At the LC-ωPBE-D3(BJ)/SMD//B3LYP-D4 level, the aqueous cleavage of the In-O bond of In(OH)2(H2O)-OZn(OH)(H2O)2 (a cluster model of an oxide of In, Ga, Zn or Sn, such as IGZO or ITO) by H2O2 (keeping its O-O bond) (with 3 extra explicit water molecules and 1 M etchant, route where the new group first attaches to the metal) (remark: this method missed its lab check; the change with temperature is unreliable; the metal has fewer neighbors than in many solids, so may react far more easily than its film; the metal may hold too few waters; ωB97M-V's barriers on metals are below measured ones; forms with a further bridge, which can be much lower, were left out) shows a log10 of the Eyring rate per bond in s⁻¹ (80 °C, 1 mol/L of etchant) of 6.8.
According to PBE0-D3(BJ)/SMD//B3LYP-D4, Si-O bond breaking by OH⁻(aq) in SiO₂ modeled as a Si(OH)F₂-OSiH₃ cluster (extra explicit waters: 2, etchant: 1 M, mechanism: associative) (remark: this method missed its lab check; the change with temperature is unreliable) has a log10 of the Eyring rate per bond in s⁻¹ (80 °C, 1 mol/L of etchant) of 4.7.
According to LC-ωPBE-D3(BJ)/SMD//B3LYP-D4, the cleavage by aqueous H₃PO₄ of the Ti–N bond in a Ti(OH)₃-NHTi(OH)₃ cluster modeling the oxidized surface of titanium nitride (with 3 extra explicit water molecules and 1 M etchant, route where the new group first attaches to the metal) (remark: this method missed its lab check; rough, as its top isn't a saddle; the metal has fewer neighbors than in many solids, so may react far more easily than its film; the metal may hold too few waters; ωB97M-V's barriers on metals are below measured ones; forms with a further bridge, which can be much lower, were left out) has a log10 of the Eyring rate per bond in s⁻¹ (25 °C, 1 mol/L of etchant) of 4.9.
According to ωB97M-V/C-PCM//B3LYP-D4, OH⁻-mediated Ge–Si bond breaking with N(CH₃)₄⁺ participation in the SiGe model compound GeH₃-SiH₃ in water (adduct-free direct pathway, 1 M etchant as a preformed complex, 3 added explicit waters) (remark: this method missed its lab check; the change with temperature is unreliable; ωB97M-V's barriers for Ge and SiGe are far above those from measured etch rates) has a log10 of the Eyring rate per bond in s⁻¹ (80 °C, 1 mol/L of preassociated etchant) of -3.4.